Calculated properties

Cl6PbSi (space group C2) (-2.4% [100] uniaxial strain) was studied in PBE+D3(BJ), where its electron effective mass m* equals 1.52 m0.
Within r2SCAN+D3(BJ), KBiHf2O6 (space group C2/m) is found to have an electron effective mass m* of 1.43 m0.
A freestanding sheet of Mo2S3Se was studied in GGA-PBE, where its electron effective mass m* equals 0.49 m0.
Br6CsNaPb2 (space group P4/mmm) (at the lattice parameters of CsNaPb2I6) was studied in GGA-PBE, where its electron effective mass m* equals 0.27 m0.